When bulk LaTiO3 (perovskite) is measured, the band gap is 0.2 eV (Mott insulator). With PBEsol+DMFT, we obtain for the (100) surface of LaTiO3 in C2/m (13.1 Å film) a theoretical band gap of 0.00 eV. Calculations on Nb₁₁Ta in Immm, orthorhombic with HSE06 yield a theoretical band gap of 0.00 eV. Calculations on NbZr₂Hf₂N₅(010) surface in Imm2, orthorhombic (d_slab = 6.8 Å) with HSE06 yield a theoretical band gap of 0.00 eV. With PBEsol, we obtain for Mo₄W₅ in C2/m, monoclinic a theoretical band gap of 0.00 eV. With HSEsol, we obtain for Mn₂BaGe₂(100) surface in I4/mmm, tetragonal (d_slab = 6.0 Å) a theoretical band gap of 0.00 eV. With HSEsol, we obtain for CoFe₂(11-20) surface in P-6m2, hexagonal (d_slab = 7.3 Å) a theoretical band gap of 0.00 eV. With r2SCAN, we obtain for the (101) surface of Pd5Cu4 in I4/mmm (10.1 Å film) a theoretical band gap of 0.00 eV. Calculations on In₃Ag₇(100) surface in C2/m, monoclinic (d_slab = 14.6 Å) with HSE06 yield a theoretical band gap of 0.00 eV. Calculations on Sc2RuCo in P4/mmm with HISS yield a theoretical band gap of 0.00 eV. With r2SCAN+rVV10, we obtain for WCl₃Br in Immm, orthorhombic a theoretical band gap of 0.35 eV. With r2SCAN, we obtain for In₂Pd(100) surface in I4/mcm, tetragonal (d_slab = 13.1 Å) a theoretical band gap of 0.00 eV. Calculations on GaNiV₄ in Cmmm, orthorhombic with r2SCAN+SOC yield a theoretical band gap of 0.00 eV. Calculations on TaMoWAl in I4/mmm with OFR2 yield a theoretical band gap of 0.00 eV. When VB2 (P6/mmm) is measured, the band gap is 0 eV (a metal, no gap). Calculations on AlB2-type VB₂ in P6/mmm, hexagonal with PBEsol+DMFT yield a theoretical band gap of 0.00 eV. Calculations on the (100) surface of In4AlPAs4 in I-4m2 (8.4 Å film) with r2SCAN yield a theoretical band gap of 1.38 eV. With HSEsol, we obtain for Pd₂Nb(110) surface in I4/mmm, tetragonal (d_slab = 9.4 Å) a theoretical band gap of 0.00 eV. Calculations on Hg₂Cd₃Te₅(100) surface in Imm2, orthorhombic (d_slab = 9.2 Å) with r2SCAN yield a theoretical band gap of 1.39 eV. With HSE06, we obtain for a (001) film of Ni3GeSi2 (about 8 Å thick ({101} on the underlying tetragonal axes), with Pt for the outermost Ni) a theoretical band gap of 0.00 eV. With PBEsol, we obtain for a film with its surfaces parallel to the (110) planes of RhZr₃N (~9 Å thick, indexed on the ordered crystal's axes, outermost Zr replaced by Ti) a theoretical band gap of 0.00 eV. With r2SCAN, we obtain for Au₃AgCa₂Ge₂S₈ in P2, monoclinic a theoretical band gap of 1.25 eV. Calculations on the (001) surface of TlTaF6 in Fm-3m (9.4 Å film) with HSE06 yield a theoretical band gap of 7.00 eV. Calculations on Ba₄GeBr₄(010) surface in C2/m, monoclinic (d_slab = 9.5 Å) with HISS+SOC yield a theoretical band gap of 0.80 eV. Calculations on Ga₂Sc₆N(111) surface in Fm-3m, cubic (d_slab = 15.0 Å) with r2SCAN+rVV10 yield a theoretical band gap of 0.00 eV. Calculations on TaZr₄C₄(100) surface in I4/m, tetragonal (d_slab = 14.5 Å) with HISS yield a theoretical band gap of 0.00 eV.